Calculated properties

At the DFT (PBEsol) level, a neutral C-site vacancy in Ti<sub>3</sub>C<sub>2</sub>Si in P6<sub>3</sub>/mmc, No. 194 (48-atom cell, from the pure elements) shows a formation energy of 2.33 eV.
According to PW91, neutral Sb on the As site (site 2 of 2) in Ga<sub>2</sub>AsSb in Pmm2, No. 25 (24-atom cell, from the pure elements) (remark: doubtful: it includes the strain energy of another functional's geometry) has a formation energy of 0.52 eV.
According to MACE-MPA-0 (machine-learned potential), a neutral Nb-site vacancy (site 2 of 4) in Nb<sub>4</sub>AsP<sub>3</sub> in Cm, No. 8 (24-atom cell, from the pure elements) has a formation energy of 2.87 eV.
According to SCAN, a neutral Al-site vacancy in TiRhCoAl in P4mm, No. 99 (32-atom cell, from the pure elements) (remark: doubtful: it includes the strain energy of another functional's geometry) has a formation energy of 2.50 eV.
At the DFT (r2SCAN) level, a neutral H interstitial in alpha-tellurium(IV) oxide in P4<sub>1</sub>2<sub>1</sub>2, No. 92 (24-atom cell, O-rich) (remark: doubtful: it includes the strain energy of another functional's geometry) shows a formation energy of 1.40 eV.
According to MACE-MPA-0 (machine-learned potential), a neutral Cd-site vacancy (next to 1 S and 3 Se) in Cd<sub>3</sub>S<sub>2</sub>Se in P3m1, No. 156 (24-atom cell, from the pure elements) has a formation energy of 2.62 eV.
At the DFT-LDA level, a neutral As vacancy in In3GaP3As in R3m (32-atom cell, from the pure elements) (remark: doubtful: it includes the strain energy of another functional's geometry) shows a formation energy of 2.37 eV.
At the PW91 level, a neutral native Hg interstitial in CdHg<sub>2</sub>Zn<sub>2</sub>Te<sub>5</sub> in Imm2, No. 44 (30-atom cell, from the pure elements) (remark: doubtful: it includes the strain energy of another functional's geometry) shows a formation energy of 1.95 eV.
According to DFT (PBEsol), neutral Rh on the Co site in RhCoAl<sub>2</sub> in P4/mmm, No. 123 (32-atom cell, from the pure elements) has a formation energy of -0.84 eV.
According to DFT (PBEsol), a neutral Li interstitial in LiZnPS4 in I-4 (35-atom cell, from the pure elements) has a formation energy of -0.32 eV.
At the DFT (r2SCAN) level, a neutral N interstitial in KH2N in P21/m (32-atom cell, from the pure elements) shows a formation energy of 1.57 eV.
At the DFT (PBE) level, a neutral Al vacancy (site 2 of 2) in Ga3Al2As5 in R3m (40-atom cell, from the pure elements) shows a formation energy of 3.56 eV.
According to DFT (r2SCAN), a neutral O-site vacancy in zinc aluminate spinel (28-atom cell, from the pure elements) has a formation energy of 6.35 eV.
At the DFT (PBE) level, a neutral Si-site vacancy (site 2 of 4) in PbSi<sub>4</sub>C<sub>5</sub> in R3m, No. 160 (30-atom cell, from the pure elements) shows a formation energy of 0.86 eV.
At the DFT-LDA level, a neutral Sb-site vacancy in beta-trilithium antimonide (32-atom cell, Li-rich) shows a formation energy of 1.01 eV.
According to DFT (PBEsol), a neutral In vacancy in InGaTe2 in P4/mmm (32-atom cell, from the pure elements) (remark: doubtful: it includes the strain energy of another functional's geometry) has a formation energy of 0.75 eV.
According to DFT (PBE), neutral Se on the S site (site 2 of 5) in Zn<sub>6</sub>S<sub>5</sub>Se in Cm, No. 8 (24-atom cell, from the pure elements) has a formation energy of 0.27 eV.
At the PET-OMat-S (machine-learned potential) level, a neutral Te-site vacancy (next to 1 Cd and 3 Hg) in CdHgTe<sub>2</sub> in P3m1, No. 156 (36-atom cell, from the pure elements) shows a formation energy of 2.02 eV.
According to PBE+D3(BJ), a neutral H interstitial in Hf<sub>3</sub>SnS<sub>8</sub> in P-3m1, No. 164 (36-atom cell, from the pure elements) has a formation energy of 0.72 eV.
According to MACE-MPA-0 (machine-learned potential), a neutral N interstitial in Hf<sub>3</sub>Ge<sub>2</sub> in P4/mbm, No. 127 (30-atom cell, Hf-rich) has a formation energy of -2.33 eV.
According to optB88-vdW, a neutral Cu interstitial in W<sub>3</sub>MoS<sub>5</sub>Se<sub>3</sub> in P3m1, No. 156 (36-atom cell, from the pure elements) (remark: doubtful: it includes the strain energy of another functional's geometry) has a formation energy of 1.60 eV.
According to PET-OMat-S (machine-learned potential), a neutral Si-site vacancy (6-fold site) in NbReSi in P31m, No. 157 (27-atom cell, from the pure elements) has a formation energy of 1.70 eV.
At the DFT-LDA level, a neutral N-site vacancy (site 5 of 6) in Ga<sub>5</sub>InN<sub>6</sub> in P3m1, No. 156 (48-atom cell, from the pure elements) (remark: doubtful: it includes the strain energy of another functional's geometry) shows a formation energy of 3.85 eV.
According to DFT (PBE), a neutral H interstitial in MoCoSi in F-43m (24-atom cell, from the pure elements) has a formation energy of 0.79 eV.